Calculated properties

At the r2SCAN molecular dynamics level, the recoil ejection of HfF from the surface of rearranged form of amorphous HfO2 with F, then modified (O replaced by 2 F: 0.8 per nm²) (HfF given 16.41 eV along the outward surface normal as one unit, bound by 2 Hf-O and 5 Hf-F bonds, Hf 1.77 Å beneath the top atom, 1.19 nm² cell, T = 0 K, one MD run, leaving fragment counted as the kicked atoms and any ligands that stayed on them, without those that detached) (remark: may be off, as the trajectory didn't conserve energy well; a learned potential made the glass) shows a decelerating force on the departing fragment at 136.73 fs of -0.02 eV/Å, a decelerating force on the departing fragment at 163.44 fs of -2.27 eV/Å, a decelerating force on the departing fragment at 189.04 fs of 1.42 eV/Å and a decelerating force on the departing fragment at 213.04 fs of 2.35 eV/Å.